DFT results

PBE0 gives BaS4O13 (space group No. 15) a calculated band gap of 7.92 eV. PBEsol gives interstitial B in V3SiC2 (space group P63/mmc) a B–host binding energy for a single guest atom of -1.34 eV, a ΔV on adding one B atom of 3.2 Å³ and a net spin moment change of the simulation cell after inserting one boron atom of 0.00 Bohr magnetons. r2SCAN gives NaAu9Zn3 (space group No. 12) a ρ of 14.37 g/cm3, an energy above the convex hull of competing phases of 8 meV/atom, an E_coh of 2.97 eV atom⁻¹ and a total DOS at the Fermi energy of 0.25 per eV per atom. r²SCAN+rVV10 gives a (001)-oriented Bi2OTe2 surface (space group No. 129) (remark: the crystal distorts in a learned potential) a depth of the conduction band minimum below the vacuum level in semilocal DFT of 4.62 eV and a semi-local DFT ionization potential (IP) of 5.23 eV. DD-RSH-CAM gives 2H-SiC (space group No. 186) a calculated band gap of 3.44 eV. In the lab, SiC (P63mc) shows a band gap of 3.2 eV (2H). HSE06 gives beta-Ga2O3 (space group C2/m) a ΔEf of -1.96 eV atom⁻¹. As measured, it has a formation enthalpy of -1089 kJ/mol (298.15 K). HSE06 gives PrTaO4 (space group No. 14) (remark: 4f levels left out) a calculated min. direct gap of 5.29 eV. r2SCAN predicts that Ag2CdGeSe4 (space group I-4) has a cell volume per atom of 26.5 Å3/atom. r2SCAN predicts that α-rhombohedral B has a rigidity modulus of 210 GPa and a Young modulus of 476 GPa. Experimentally, B (phase not stated) has a shear modulus of 201 GPa (ceramic, ultrasonic velocity) and a Young's modulus of 441 GPa (approximate). r2SCAN predicts that Zr5Sn3O (space group No. 193) has a crystal elongation from the Wulff construction of 1, a Wulff shape flatness of 1.2, a dominant facet family's share of the equilibrium crystal shape (ECS) area of 42 %, a mean specific surface energy of the Wulff polyhedron of 1.499 J/m², a formation energy of a 5 nm nanoparticle of -0.914 eV atom⁻¹ and a particle sphericity from the Wulff construction of 0.97. r2SCAN gives ZrPtGe (space group No. 62) a ΔEf of -1.06 eV atom⁻¹. r2SCAN predicts that a (110)-oriented thortveitite-type Ca2As2O7 surface (space group No. 12) has a depth of the conduction band minimum below the vacuum level in semilocal DFT of 2.38 eV and a semi-local DFT ionization potential (IP) of 6.85 eV. r2SCAN gives the (130) surface of ThAl4C4 (space group I4/m) an IP of 4.24 eV. r²SCAN+rVV10 predicts that Ag2MgTe2 (space group No. 164) has a cell volume per atom of 24.8 Å3/atom. r2SCAN predicts that PtAu5 (space group No. 12) has a ΔEf of 0.01 eV atom⁻¹. PBEsol predicts that the (10-10) surface of Ca3Pd2 (space group R-3) has a surface energy σ of 0.77 J/m². r2SCAN gives BaAu2F8 (space group I-4) a calculated band gap of 3.11 eV. r2SCAN predicts that a (001)-oriented Hf3MnN surface (space group No. 63) has a surface energy σ of 1.95 J/m². HSE06 predicts that CdBeSe2 (space group No. 33) has a Raman scattering efficiency of the strongest peak above 50 cm⁻¹ (HSE06) of 237.9 10⁻⁹ per cm and steradian, a HSE06 Raman efficiency summed over all non-longitudinal modes above 50 cm⁻¹ of 1020.1 10⁻⁹ per cm and steradian, an area of the dominant Raman line normalised to that of the whole spectrum, from the HSE06 hybrid functional of 23 % and a maximum phonon frequency ω_max at Γ (HSE06, no NAC) of 509 cm^-1. r²SCAN, against HSE06's band edges predicts that substitutional nitrogen on the sulfur site (N_{S}) in CaZnOS (space group No. 186) has a donor ionization energy of 3.85 eV, an energy of the defect's acceptor level (E_VBM = 0) of 1.11 eV, an ionization energy of the deepest defect level, measured from the nearer band edge of 1.11 eV, a photon energy ħω_max at the maximum of the defect emission band of 1.79 eV and a classical energy barrier to non-radiative capture at the defect of 0.70 eV. r2SCAN gives L12 MnPt3 (space group Pm-3m) a rigidity modulus of 94 GPa and a Young modulus of 247 GPa. r2SCAN gives Ta2Fe3Ga (space group No. 194) a cell volume per atom of 13.6 Å3/atom. r²SCAN+rVV10 predicts that Pd2SnBi (space group No. 59) has a ΔEf of -0.41 eV atom⁻¹. r2SCAN predicts that Sc2CdN (space group No. 194) has an energy above the convex hull of competing phases of 95 meV/atom and a total DOS at the Fermi energy of 0.86 per eV per atom. HSE06 gives BiScS3 (space group No. 11) a calculated band gap of 1.88 eV. PET-MAD, on structures that it relaxed and DFT didn't gives a (11-20)-oriented MgZn4O5 surface (space group No. 156) (remark: on (11−20), N next to Zn, H to O) a dissociation barrier of adsorbed NH3 (MLIP, on MLIP-relaxed structures) of 0.79 eV, a NH3 dissociation TS energy from a machine-learning potential on structures it optimized of -0.70 eV and a dissociative adsorption energy of NH3 with fragments on neighboring sites, relaxed and evaluated with a machine-learned potential of -0.70 eV. r2SCAN gives Ca4LaO(BO3)3 (space group No. 8) (remark: without LO-TO splitting) an ω_max(Γ) of 1345 cm^-1. r2SCAN predicts that Mg2Au5 (space group No. 15) has a magnetization M of 0.00 μB per atom. r²SCAN+rVV10 gives CsLi2BS3 (space group No. 62) a ΔEf of -1.25 eV atom⁻¹. r2SCAN predicts that Np2IrZnGe2 (space group No. 26) has a calculated band gap of 0.00 eV. HSE06 gives ScGeTe3 (space group No. 162) a calculated band gap of 1.01 eV. PBEsol predicts that HfPtZn (space group No. 62) has a compression modulus of 158 GPa.